DFT results

* stibnite diantimony trisulfide, phosphorus substituting for antimony, on the 4c site with 6 S neighbours at a mean 2.84 Å: HSE nearest-neighbour P–S distance, charge state +2 1.98 Å, P displacement from the ideal lattice site, charge state +2 1.75 Å, nearest-neighbour P–S distance, charge state 0 2.16 Å, P displacement from the ideal lattice site, charge state 0 0.38 Å, nearest-neighbour P–S distance, charge state -2 2.13 Å, P displacement from the ideal lattice site, charge state -2 1.28 Å